Computed values

DFT (r2SCAN) gives vanadium at the Si position in chalcopyrite zinc silicon arsenide (I-42d) (substituted fraction x = 1/8) a unit-cell parameter a of 5.606 Å, a unit-cell parameter c of 10.99 Å, an average nearest-neighbor distance at the 4-coordinate dopant site of 2.402 Å and a relative change in volume per atom of 0.572 %.
PBEsol+DMFT gives VNbO4 (I-4m2) a maximum dynamically screened moment of a d shell in the paramagnetic state of 1.943 μB and a largest instantaneous d-shell magnetic moment of 2.169 μB.
DFT (PBEsol) gives the Zn_Sn defect (site 3 of 3) in Au5InSn6 (P-3m1) (substituted fraction x = 1/18) a unit-cell parameter a of 4.233 Å, a unit-cell parameter c of 18.21 Å, an average nearest-neighbor distance at the 6-coordinate dopant site of 2.730 Å and a relative change in volume per atom of -1.310 %.
DFT (LDA) gives the (001) SiSn surface (I2_13) (H-capped slab of thickness 3.6 Å) an electron affinity of 3.29 eV.
r²SCAN+D3(BJ) gives the neutral O_i defect in O2I (P2_1/c) (calculated in a cell of 24 atoms) a theoretical largest gap near E_F of 1.983 eV and a theoretical gap between the highest occupied and lowest unoccupied levels of 1.983 eV.
DFT (PBEsol) predicts that the (311) chromium surface (Im-3m) (11.5 Å thin film) has a near-Fermi-level density of states (DOS, window half-width ≈ 0.2 eV) of 0.828 states/eV per atom.
r²SCAN-L gives WMoSe2Te2 (Cm) a hole effective mass (harmonic mean over directions) of 1.620 m_0.
DFT (r2SCAN) gives the (001) Cd2CuP2O8 surface (P-1) (6.5 Å thin film) an electron affinity of 5.11 eV.
MACE-MPA-0 (machine-learned potential) predicts that the Sc_Zn defect in kesterite CZTS (substituted fraction x = 1/4) has a substitutional energy of -1.99 eV.
hybrid DFT (HSE06) gives the (001) Ir2O2F3 surface (C2/c) (5.4 Å thin film) a VBM depth below vacuum of 7.02 eV.
DFT (r2SCAN) predicts that the (001) HfZr5In6 surface (Immm) (13.2 Å thin film) has an average nearest-neighbour interatomic distance of 3.100 Å, an extent of the slab's atomic coordinates along the surface normal of 11.26 Å and a minimum nearest-neighbour distance of 3.057 Å.
r²SCAN+D3(BJ) predicts that VO3 (C2/m) has a theoretical largest gap near E_F of 1.833 eV and a theoretical gap between the highest occupied and lowest unoccupied levels of 0.325 eV.
hybrid DFT (HSE06) predicts that Pb2Sn2SSe3 (R-3m) has a theoretical largest gap near E_F of 0.223 eV and a theoretical gap between the highest occupied and lowest unoccupied levels of 0.223 eV.
DFT (r2SCAN) predicts that the neutral Sb_As defect (site 1 of 2) in Ga6P3As2Sb (Pm) (calculated in a cell of 24 atoms) has an average outward breathing displacement of the defect's nearest neighbours of 0.126 Å and a maximum displacement of a host atom from its unrelaxed position of 0.146 Å.
MACE-MPA-0 (machine-learned potential) gives Zr4CoAg (P4/mcc) a cell volume per atom of 20.2 Å^3/atom.
DFT (PBEsol) gives the (010) Ba2SrWO6 surface (C2/m) (9.0 Å thin film) a γ_surf of 0.95 J/m².